monoclinic Cu4Mg4NiO9 in C2/m, #12 was studied in HSE06, where its average volume per atom equals 10 Å3/atom.
monoclinic MgGaGeN3 in Cm, #8 was studied in r2SCAN, where its bulk modulus K equals 170 GPa.
Al4Sb2Te2Se in Cc was studied in an optimally tuned hybrid with spin-orbit coupling, where its calculated VBM–CBM gap equals 2.4 eV.
tetragonal Li2BaS2 in I4/mmm, #139 was studied in r2SCAN, where its bulk modulus K equals 47 GPa.
Within r²SCAN+rVV10, Ca2Ag2Bi2Ge2(OH)2Se7 in P21/m is found to have an E_f of -0.9 eV per atom.
Within r²SCAN+rVV10, the (110) surface plane of monoclinic InGaI3 in P2_1/c, #14 is found to have an IP of 5.8 eV.
The (100) surface plane of monoclinic AgCu4ZnO8 in Cm, #8 was studied in r2SCAN, where its surface energy equals 0.7 J m⁻².
hexagonal NiZnGe in P6_3/mmc, #194 was studied in r2SCAN, where its net magnetic moment μ equals 0.0 μ_B/atom.
The (10-1) surface of Sc3C2 in C2/m was studied in r2SCAN, where its surface energy equals 1.4 J m⁻².
hexagonal Y6AgBi2 in P-62m, #189 was studied in r2SCAN, where its maximum magnetic moment on an individual atom equals 0.47 μ_B, its magnetisation μ_0M equals 0.24 T, its abs((N_↑ − N_↓)/(N_↑ + N_↓)) at E_F equals 47 % and its energy of the lowest non-ferromagnetic order relative to the ferromagnetic state equals 17 meV per magnetic atom.
orthorhombic Ni11B8 in Pbam, #55 was studied in r2SCAN, where its net magnetic moment μ equals 0.0 μ_B/atom.
Within HSE06, triclinic BiReO5 in P-1, #2 is found to have a calculated VBM–CBM gap of 3.3 eV.
tetragonal CoRuAlSi in P4mm, #99 was studied in r2SCAN (remark: the magnetic order is undecided), where its net magnetic moment μ equals 0.1 μ_B/atom.
Within r²SCANh, Bi4Ge5BO17F in P1 is found to have a calculated min. direct gap of 4.37 eV, a theoretical density of 6.23 g/cm^3 and a decomposition energy ΔE_d (compound minus competing phases) of 41 meV/atom.
Within r²SCAN+rVV10, trigonal V14SiCH3Se28 in P3, #143 (remark: the magnetic order is undecided) is found to have a maximum magnetic moment on an individual atom of 1.86 μ_B, a magnetisation μ_0M of 0.19 T, an abs((N_↑ − N_↓)/(N_↑ + N_↓)) at E_F of 70 % and an energy of the lowest non-ferromagnetic order relative to the ferromagnetic state of 0.0 meV per magnetic atom.
monoclinic FrSbS3 in P2_1, #4 was studied in r²SCAN+rVV10, where its E_f equals -0.7 eV per atom.